Simulation summary

Q: What does rev-vdW-DF2 give for Sb in place of one Co atom in the top plane of the Co/Si-terminated CoSi2(110) surface (Sb relaxes off the site)?
A: The vertical position of Sb above the clean surface's outermost atoms is 0.88 Å, the deviation of the antimony atom from the regular lattice position is 0.88 Å, the Sb–Si nearest-neighbour distance is 2.78 Å, the net charge on antimony (Bader partitioning) is -0.04 e and the maximum displacement of the host atoms is 0.40 Å.